Computed values

crystal, space group, system, functional, average outward breathing displacement of the defect's nearest neighbours [angstrom], maximum displacement of a host atom from its unrelaxed position [angstrom]
ZrN (zirconium(III) nitride), "I4/mmm, #139", "neutral V_N, biaxially strained by -3% in the (001) plane, cell of 32 atoms", PBE, 0.026, 0.066